Computed values

[phonons at Γ and the response to a field (r2SCAN)] ZnCdSb3As in P4_1: static permittivity, as AMSET was given it = 13.9, polar phonon's effective energy = 17 meV
[r2SCAN meta-GGA] intermetallic MoZn7 in Fm-3m: volume = 14 Å³/atom
[Boltzmann equation in the hybrid HSE06] BaGe2O5 in Cmce: share of the lattice thermal conductivity that is tunnelling between modes at 300 K by the Boltzmann equation in HSE06 = 8.07 %, ratio of the best direction's lattice thermal conductivity to the worst's at 300 K by the Boltzmann equation in HSE06 = 2.80, lattice thermal conductivity in HSE06 at 300 K in the worst direction = 2.00 W/(m K), mean width of the phonons, as a share of their frequency, at 300 K by the Boltzmann equation in HSE06 = 1.94 %, mean lattice thermal conductivity at 300 K by the Boltzmann equation in HSE06 = 4.11 W/(m K)
[PET-MAD, in a cluster expansion on structures that the potential relaxed and DFT didn't] Zn3HgAg2Tl2As4Se12 in C2, pair: Hg Zn: ordering energy by a learned potential's cluster expansion = 7 meV per atom